Calculations on the (11-20) surface of CdZn2Se3 (P3m1) (8.3 Å film) with HSE06@PBE yield a theoretical band gap of 2.5 eV.
With PET-OMat-S (machine-learned potential), we obtain for neutral Nb on the Ta site in rhombohedral Ag2TaNbO6 (R-3) (40-atom simulation cell, with respect to the elemental phases) a formation energy E_f of 1.2 eV.
Calculations on W on the Ta site in trigonal HfTa2C3 (P-3m1) (1-in-8 replacement) with revTPSS yield a near-Fermi-level density of states (DOS, window half-width ≈ 0.4 eV) of 0.294 states/eV per atom.
With PET-OMat-S (machine-learned potential), we obtain for tetragonal Cd2SeTe(100) surface (P4/nmm) (8.3 Å thick) a surface energy σ of 0.0 J/m².